Formula; System; Functional; Remark; Result
magnesium-doped HfO2, antipolar orthorhombic phase (Pbca), 3.12% of cation sites doped, 1.56% of oxygen sites vacant as compensation; epitaxial constraint: polar phase (111), biaxial strain -2%, orientation of lowest energy for this phase, 1 SQS, Hf31MgO63; r2SCAN+rVV10; -; "Q_Bader(Mg), mean 1.76 e; Q_Bader(Hf), mean 2.72 e; Q_Bader(O), mean -1.37 e"
polar orthorhombic (Pca21) ZrO2 with Mg on 3.12% of the cation sites and compensating vacancies on 1.56% of the O sites; (111) film at +3% biaxial strain, one quasi-random Zr31MgO63 cell; r2SCAN+rVV10; the polar phase is strongly distorted; "Q_Bader(Mg), mean 1.77 e; Q_Bader(Zr), mean 2.69 e; Q_Bader(O), mean -1.35 e"